Simulation summary

When a solid solution of 50% Si in Ge grown at 900 °C and containing 10^19.5 Ga dopant atoms per cm³ is calculated with HSE (25% exact exchange in Si, 33% in Ge) defect energies with mass action (remark: in holes, at the solubility limit), the base-10 logarithm of the doping limit per cm³ is 20.28.
We ran VASP (PBEsol with hybrid band edges) on 10^20.27 cm⁻³ Nb-doped WS<sub>2</sub> from growth at 900 °C and anion share 0.4 (remark: in holes, at the solubility limit) and found that its base-10 logarithm of the doping limit per cm³ is 19.43.
We ran HSE (33% exact exchange) defect energies in mass action on 10^20.6 cm⁻³ Li-doped ZnTe from growth at 1000 °C and anion share 1 (remark: in holes, at the solubility limit) and found that its base-10 logarithm of the doping limit per cm³ is 19.73.
When SnSe, doped with 10^18.2 cm⁻³ Na, grown at 310 °C with anion share 1 is calculated with VASP (PBEsol with hybrid band edges) (remark: in holes, at the solubility limit), the base-10 logarithm of the doping limit per cm³ is 19.46.
When GaSb, doped with 10^19.95 cm⁻³ Zn, grown at 700 °C with anion share 0 is calculated with our DFT code (r2SCAN) (remark: in holes, at the solubility limit), the base-10 logarithm of the doping limit per cm³ is 20.43.
When 10^19.7 cm⁻³ Na-doped SnS from growth at 400 °C and anion share 1 is calculated with HSE (33% exact exchange) defect energies in mass action (remark: in holes, at the solubility limit), the base-10 logarithm of the doping limit per cm³ is 19.45.
We ran our DFT code (r2SCAN) on GaAs doped to 10^20.7 cm⁻³ with beryllium, grown at 1000 °C in 10^−1 bar of hydrogen with the anion chemical potential a fraction 0.69 of the way from the anion-poor to the anion-rich limit, and subsequently annealed at 550 °C (remark: in holes, at the solubility limit) and found that its base-10 logarithm of the doping limit per cm³ is 20.74.
When Si with 47% Ge, doped with 10^20.18 cm⁻³ Ga, grown at 900 °C is calculated with HSE (25% exact exchange in Si, 33% in Ge) defect energies in mass action (remark: in holes, at the solubility limit), the base-10 logarithm of the doping limit per cm³ is 20.24.
When 10^19.6 cm⁻³ Be-doped BP from growth at 1100 °C and anion share 0.5 is calculated with VASP (PBEsol with hybrid band edges) (remark: in holes, at the solubility limit), the base-10 logarithm of the doping limit per cm³ is 18.64.
We ran VASP (PBEsol with hybrid band edges) on Si grown at 1160 °C and doped with In to 10^17.25 cm⁻³ (remark: in holes, at the solubility limit) and found that its base-10 logarithm of the doping limit per cm³ is 17.26.
We ran our DFT code (r2SCAN) on InSe, doped with 10^17.6 cm⁻³ Cd, grown at 650 °C with anion share 0.9 (remark: in holes, at the solubility limit) and found that its base-10 logarithm of the doping limit per cm³ is 17.66.
We ran VASP (PBEsol with hybrid band edges) on GaAs:Be,Sb ([Be] = 10^19.12 cm⁻³, [Sb] = 10^20.3 cm⁻³) grown at 1000 °C with anion share 0.38 (remark: in holes, at the solubility limit) and found that its base-10 logarithm of the doping limit per cm³ is 20.12.
We ran our DFT code (r2SCAN) on 10^17.4 cm⁻³ As-doped ZnTe from growth at 950 °C and anion share 0.5 (remark: in holes, at the solubility limit) and found that its base-10 logarithm of the doping limit per cm³ is 20.17.
When diamond (C) doped with boron to 10^18.5 cm⁻³ at a growth temperature of 1100 °C is calculated with VASP (PBEsol with hybrid band edges) (remark: in holes, at the solubility limit), the base-10 logarithm of the doping limit per cm³ is 15.86.
We ran HSE (25% exact exchange, 33% in cubic BN) defect energies in mass action on beryllium-doped BAs containing 10 mol% BP, with a dopant concentration of 10^18.75 cm⁻³, after growth in 10^−3 bar of hydrogen at 900 °C and anion share 0.25 followed by annealing at 575 °C (remark: in holes, at the solubility limit) and found that its base-10 logarithm of the doping limit per cm³ is 19.00.
When beryllium-doped GaAs containing 30 mol% AlAs, with a dopant concentration of 10^19.65 cm⁻³, grown at 850 °C and anion share 0.5 is calculated with our DFT code (r2SCAN) (remark: in holes, at the solubility limit), the base-10 logarithm of the doping limit per cm³ is 20.26.